We ran DFT (PBEsol) on Si3C (P-3m1) (+1% uniaxial strain along [11-20]) and found that its density of states within about 0.2 eV of the Fermi level is 0.203 states/eV per atom, its energy relative to the unstrained cell is 0.473 meV/atom and its uniaxial stress, positive in tension is 1.307 GPa.

When WPdSi2 (tungsten palladium silicide) (P4/mmm) is calculated with rSCAN, the density of states within about 0.2 eV of the Fermi level is 0.513 states/eV per atom and the mean Fermi velocity is 4.141 10⁵ m/s.

We ran hybrid DFT (HSE06) on Ta2GaC MAX phase (biaxially strained by +1.2% in the (0001) plane) and found that its density of states within about 0.2 eV of the Fermi level is 0.320 states/eV per atom, its energy relative to the unstrained cell is 4.225 meV/atom and its mean in-plane stress, positive in tension is 3.443 GPa.

When TaMoW6 (P4/mmm) is calculated with DFT (r2SCAN) (remark: doubtful: the k-mesh, or the interpolation on it, may be too coarse), the density of states within about 0.2 eV of the Fermi level is 0.350 states/eV per atom.

We ran DFT (r2SCAN) on Ir2Ni intermetallic (P-3m1) (+1% axial strain in the [11-20] direction) and found that its density of states within about 0.2 eV of the Fermi level is 1.092 states/eV per atom, its mean Fermi velocity is 4.437 10⁵ m/s, its spin polarisation near the Fermi level is -22.77 %, its largest spin moment on one atom is 0.556 μB, its energy relative to the unstrained cell is 1.973 meV/atom and its uniaxial stress, positive in tension is 4.641 GPa.

We ran hybrid DFT (HSE06) on WAlO4 (tungsten aluminum oxide) (Cmmm) ((010) biaxial strain, ε∥ = +3.6%, ε⊥ = 0) and found that its density of states within about 0.2 eV of the Fermi level is 0.066 states/eV per atom, its energy relative to the unstrained cell is 51.16 meV/atom and its mean in-plane stress, positive in tension is 21.06 GPa.

When Fe2Mn3Ni intermetallic (C2/m) (constrained to the Fe2Pd3Ni lattice) is calculated with DFT (PBEsol), the density of states within about 0.2 eV of the Fermi level is 1.889 states/eV per atom, the spin polarisation near the Fermi level is 7.26 % and the largest spin moment on one atom is 2.964 μB.

We ran rVV10 on Ca2LaSe3 (Immm) and found that its density of states within about 0.2 eV of the Fermi level is 0.376 states/eV per atom.

When Al2AuZn3 (R-3m) is calculated with DFT (r2SCAN), the density of states within about 0.2 eV of the Fermi level is 0.318 states/eV per atom, the Drude plasma energy (mean over directions) is 8.812 eV, the Drude plasma energy (in the basal plane) is 8.645 eV, the Drude plasma energy (along c) is 9.135 eV, the resistivity times mean free path, ρλ (mean over directions) is 8.060 10⁻¹⁶ Ω m² and the resistivity times mean free path, ρλ (in the basal plane) is 8.490 10⁻¹⁶ Ω m².

When ScPd2Ga intermetallic (P6_3/mmc) is calculated with mBEEF, the density of states within about 0.2 eV of the Fermi level is 0.624 states/eV per atom.

When Li2SbTe (Amm2) is calculated with hybrid DFT (HSE06), the density of states within about 0.2 eV of the Fermi level is 0.238 states/eV per atom and the mean Fermi velocity is 11.81 10⁵ m/s.

We ran SG4 on Ti3WPd2 intermetallic (Cmmm) (at 1.5 GPa) and found that its density of states within about 0.2 eV of the Fermi level is 0.935 states/eV per atom.

When ordered In0.5Al1.5NAs (Cm) (constrained to the GaAl3N2As2 lattice) is calculated with r²SCAN+D3(BJ), the density of states within about 0.2 eV of the Fermi level is 0.030 states/eV per atom.

When BaSnZnSb2 (Cmc21) (at 3 GPa) is calculated with hybrid DFT (HSE06), the density of states within about 0.2 eV of the Fermi level is 0.107 states/eV per atom.

When MnFe7 (Fm-3m) (on the lattice of MnNi7) is calculated with hybrid DFT (HSE06), the density of states within about 0.2 eV of the Fermi level is 0.422 states/eV per atom, the spin polarisation near the Fermi level is -52.42 % and the largest spin moment on one atom is 3.695 μB.

When CoB (Pnma) (-1.5% biaxial strain in the (010) plane) is calculated with r²SCAN+rVV10, the density of states within about 0.2 eV of the Fermi level is 0.158 states/eV per atom, the energy relative to the unstrained cell is 5.822 meV/atom and the mean in-plane stress, positive in tension is -8.577 GPa.

When NbO (P4/nmm) is calculated with WC, the density of states within about 0.2 eV of the Fermi level is 0.731 states/eV per atom and the mean Fermi velocity is 3.349 10⁵ m/s.

We ran DFT (r2SCAN) on W8Hg intermetallic (I4/mmm) and found that its density of states within about 0.2 eV of the Fermi level is 0.682 states/eV per atom.

When HfPt2Ni intermetallic (P4/mmm) is calculated with DFT (PBEsol), the density of states within about 0.2 eV of the Fermi level is 0.211 states/eV per atom, the mean Fermi velocity is 3.026 10⁵ m/s, the Drude plasma energy (mean over directions) is 2.386 eV, the Drude plasma energy (in the basal plane) is 2.343 eV, the Drude plasma energy (along c) is 2.470 eV and the resistivity times mean free path, ρλ (mean over directions) is 62.31 10⁻¹⁶ Ω m².

When HfLiZn (P-6m2) (on the lattice of HfCuZn) is calculated with DFT (r2SCAN), the density of states within about 0.2 eV of the Fermi level is 0.886 states/eV per atom, the mean Fermi velocity is 2.988 10⁵ m/s, the Drude plasma energy (mean over directions) is 4.347 eV, the Drude plasma energy (in the basal plane) is 3.704 eV, the Drude plasma energy (along c) is 5.408 eV and the resistivity times mean free path, ρλ (mean over directions) is 9.784 10⁻¹⁶ Ω m².

We ran DFT (r2SCAN) on MgAu2Al (P4/mmm) and found that its density of states within about 0.2 eV of the Fermi level is 0.245 states/eV per atom, its mean Fermi velocity is 12.92 10⁵ m/s, its shear modulus (Hill average) is 32.93 GPa, its Young's modulus (Hill average) is 90.30 GPa, its elastic constant C11 is 184.4 GPa and its elastic constant C12 is 64.88 GPa.

When YB (yttrium boride) (R-3m) is calculated with OFR2, the density of states within about 0.2 eV of the Fermi level is 0.799 states/eV per atom and the mean Fermi velocity is 3.123 10⁵ m/s.

We ran rev-vdW-DF2 on ordered Hf0.5Ti0.5Nb4 (Cmmm) and found that its density of states within about 0.2 eV of the Fermi level is 1.602 states/eV per atom.

When ordered AuGaS1.5Se0.5 (R3m) is calculated with vdW-DF3-opt2, the density of states within about 0.2 eV of the Fermi level is 0.326 states/eV per atom.